DFT results

BiLaO6Sc2 (Pmc2_1) by DFT-HSE06 => volume 13.2 Å³/atom
carborundum (SiC) (Pmc2_1) by DFT-r2SCAN => shear modulus 194 GPa, Young's modulus 451 GPa; vs expt.: SiC (phase not stated): shear modulus 181 GPa (ceramic, 99.99% purity), Young's modulus 410 GPa (ceramic, 293 K)
Cs2Mg19Te20 (P-4m2) by r2SCAN+rVV10, for its lowest face => surface energy 0.17 J/m², ionisation energy of the face 1.60 eV
Al4Fe5 (I4/mmm) by DFT-r2SCAN => bulk modulus 137 GPa
AuO8ScW2 (C2/c) by DFT-r2SCAN => bulk modulus 92 GPa
Ba2O6Sr (C2/m) by DFT-r2SCAN => formation energy -2.08 eV/atom
GaS4ThY4 (I4/m), (110)-oriented surface by DFT-PBEsol => surface energy 0.98 J/m2
FeGeIrRh (I-4m2) by DFT-r2SCAN => largest atomic moment 3.33 μB, magnetisation 0.87 T, size of the spin polarisation at Fermi level 2 %